gas-phase ion-pair formation e⁻ + Ru(acac)2(CO)2 → Ru(acac)(CO)2⁺ + acac⁻ + e⁻, acac: acetylacetonato; B2GP-PLYP-D3(BJ)//ωB97X-D3(BJ) (remark: not checked against measurements); thermochemical threshold energy at 0 K: 8.14 eV
the gas-phase dissociative ionization e⁻ + WOCl4(C2H4) → WOCl4 + C2H4⁺ + 2 e⁻; PBE0-D3(BJ)//ωB97X-D3(BJ) (remark: not checked against measurements); thermochemical threshold energy at 0 K: 10.48 eV
the gas-phase dissociative ionization e⁻ + SeH(SH) → SeH + SH⁺ + 2 e⁻; r²SCAN-D4//ωB97X-D3(BJ) (remark: not checked against measurements); thermochemical threshold energy at 0 K: 12.71 eV
gas-phase dissociative electron attachment e⁻ + SiH3(OSiMe3) → SiH3⁻ + OSiMe3; r²SCAN-D4//ωB97X-D3(BJ) (remark: not checked against measurements); thermochemical threshold energy at 0 K: 3.89 eV
gas-phase dissociative ionization e⁻ + TaCl5(SMe2) → TaCl4(SMe2)⁺ + Cl + 2 e⁻; B2GP-PLYP-D3(BJ)//ωB97X-D3(BJ) (remark: not checked against measurements); thermochemical threshold energy at 0 K: 10.22 eV
gas-phase reaction e + LuH$_{2}$ → LuH + H⁺ + 2e; B2GP-PLYP-D3(BJ)//ωB97X-D3(BJ) (remark: not checked against measurements); thermochemical threshold energy at 0 K: 15.73 eV
dissociative ionization of gas-phase SiHFI2 by electron impact to give SiFI2⁺ + H + 2e⁻; ωB97M-V//ωB97X-D3(BJ) (remark: not checked against measurements); thermochemical threshold energy at 0 K: 11.26 eV
loss of H⁻ from BH$_{3}$(CO) on gas-phase electron attachment to leave neutral BH$_{2}$(CO); ωB97M-V//ωB97X-D3(BJ) (remark: not checked against measurements); thermochemical threshold energy at 0 K: 2.54 eV
dipolar dissociation (DD) channel e⁻ + ScH$_{2}$(NH$_{2}$) → [NH$_{2}$]⁻ + [ScH$_{2}$]⁺ + e⁻ (gas phase); ωB97M-V//ωB97X-D3(BJ) (remark: not checked against measurements; a ground state's spin is unsure); thermochemical threshold energy at 0 K: 10.37 eV
the gas-phase dissociative electron attachment e⁻ + ZnMe(hfac) → ZnMe + hfac⁻, hfac: hexafluoroacetylacetonato; r²SCAN-D4//ωB97X-D3(BJ) (remark: not checked against measurements); thermochemical threshold energy at 0 K: 0.38 eV
the gas-phase dissociative electron attachment e⁻ + AlF(OH)2 → Al(OH)2⁻ + F; ωB97M-V//ωB97X-D3(BJ) (remark: not checked against measurements); thermochemical threshold energy at 0 K: 5.28 eV
dipolar dissociation (DD) channel e⁻ + Al(NCO)$_{3}$ → [NCO]⁻ + [Al(NCO)$_{2}$]⁺ + e⁻ (gas phase); ωB97M-V//ωB97X-D3(BJ) (remark: not checked against measurements); thermochemical threshold energy at 0 K: 9.35 eV
gas-phase dissociative electron attachment e⁻ + AlH(OEt) → Al(OEt) + H⁻; ωB97M-V//ωB97X-D3(BJ) (remark: not checked against measurements); thermochemical threshold energy at 0 K: 0.53 eV
the gas-phase ion-pair formation e⁻ + W(CO)3(NH3) → W(CO)2(NH3)⁻ + CO⁺ + e⁻; r²SCAN-D4//ωB97X-D3(BJ) (remark: not checked against measurements); thermochemical threshold energy at 0 K: 16.16 eV
gas-phase dissociative electron attachment e⁻ + Cu(dmap)2 → Cu(dmap)⁻ + dmap, dmap: 1-dimethylamino-2-propoxo; B2GP-PLYP-D3(BJ)//ωB97X-D3(BJ) (remark: not checked against measurements); thermochemical threshold energy at 0 K: 2.97 eV
the gas-phase dissociative electron attachment e⁻ + RuF2 → RuF + F⁻; ωB97M-V//ωB97X-D3(BJ) (remark: not checked against measurements); thermochemical threshold energy at 0 K: 1.70 eV